crystal  symmetry  system  theory  substitution energy [eV]
Sc₁₀Sb₃Te₃  P6̄2m  Cl atom occupying a Te lattice site, on 1 of 6 sublattice sites  DFT-PBEsol  0.95